DFT results

We ran HSE06 on interstitial H near SiO2 on Si-strained Si0.75Ge0.25(110) (host a-SiO2, depth from interface 1: 0.4 Å, bonded neighbors: 1 Si at q = +1, 1 Si at q = -1) (remark: one site in one model; a metastable level; its rebonding leaves an atom further out short of a bond; this method missed its lab check; includes rebonding) and found that its vertical level above valence band of Si0.75Ge0.25 (charge 0 to -1) is 1.01 eV, its relaxation energy after the vertical transition (charge 0 to -1) is 1.01 eV and its mass-weighted displacement ΔQ between the charge states (0/-1) is 6.9 amu^½ Å.